{"formula": "Si replacing C near the SiO2/4H-SiC interfaces on both polar faces (model 3)", "case": "3.0 Å into the 4H-SiC from interface 2, the C face, (000-1), of 4H-SiC against SiO2, at a site bonded to 4 Si", "xc": "HSE", "remark": "one site in one model; one charge is only metastable; this method missed its lab check", "Et − Ev (+2/+1), 4H-SiC [eV]": -0.23, "(+2/+1) level below EC of 4H-SiC [eV]": 3.36, "(+2/+1) charge transition level above the a-SiO2 VBM [eV]": 2.45, "CTL (+2/+1) depth below the a-SiO2 CBM [eV]": 5.02, "Et − Ev (0/-1), 4H-SiC [eV]": 3.28, "(0/-1) level below EC of 4H-SiC [eV]": -0.14}